formula	symmetry	case	theory	remark	static dielectric constant	expt.
FrRb2Ag3As2	R-3m	-	PBEsol	doubtful	12.8	-
Sr2OPo	No. 129	strained +1.5% in shear between [001] and [110]	PBEsol	-	14.3	-
CsPb2F5	No. 139	+0.8% axial strain in the [100] direction	PBEsol	-	19.0	-
Ca2LaNbO6	No. 146	under biaxial strain of +2% in the (0001) plane	PBEsol	-	24.1	unstrained Ca(La0.5Nb0.5)O3 (alloy, perovskite, P21/c): static permittivity = 23 (ceramic, microwave frequency)
Ca2Al3InO8	Pm	-	r²SCAN	-	11.4	-
Na2SiS3	No. 36	-	PBEsol	-	6.8	-
Ag2CdSnBr6	No. 146	in the Na2CdSnBr6 lattice	r²SCAN	-	24.7	-
ordered NaAlS1.5Te0.5	No. 5	-	r²SCAN	-	7.6	-